Calculated properties

* Bi3In3Ni4 (No. 6), Mn_Ni (site 3 of 4), 12.5% Mn doping: PBEsol+DMFT maximum long-time d-shell magnetic moment in the paramagnetic phase 3.513 μ_B, max. d-shell μ_inst 3.651 μ_B
* antiperovskite AuRb3O, Zn_Au, 1-in-7 replacement: r²SCAN+D3(BJ)-ATM calculated energy separation between the highest filled and lowest empty states 0.000 eV
* wolframite-type NbScO4 (No. 13): MACE-MPA-0+D3(BJ) (machine-learned potential) V/N 11.8 Å^3/atom
* ScLaO3 (No. 11), neutral v_La, 30-atom cell, μ_i = μ_i(pure element): DFT-PBEsol ΔE_f 13.79 eV
* MnV2Br6 (No. 12), 2D form, layer number N = 1: rVV10 (remark: not the ground state; doubtful) directionally averaged hole effective mass (harmonic mean) 4.361 m0
* Al5Pd (No. 140), Sn_Al (9-fold site), 1-in-40 replacement: DFT-r2SCAN unit-cell parameter a 6.373 angstrom, unit-cell edge length c 10.01 angstrom, average distance from the dopant site to its 9 nearest neighbors 2.892 angstrom, ΔV_atom/V_atom 0.917 %
* MgBaO2 (No. 129), (1 0 0) slab, 5.9 Å slab: PBEsol+D3 EA 1.59 eV
* Y4Ga2O (I4/mmm), (100) surface, 11.2 Å film: r²SCAN+D3(BJ) work function φ 3.03 eV
* Pt3CoTi4Si4 (No. 6): DFT-HSE06 DOS within ~0.4 eV of E_F 0.336 states/eV per atom
* Zr3HfCN3 (No. 221): HISS DOS within ~0.4 eV of E_F 0.246 states/eV per atom
* ordered Ta0.625Nb0.375C (No. 123), Pb_Ta (site 2 of 2), 1-in-10 replacement: r²SCAN+SOC substitution energy E_sub 8.05 eV
* Sn4AgAuPd2 (No. 164): rev-vdW-DF2 DOS within ~0.4 eV of E_F 0.414 states/eV per atom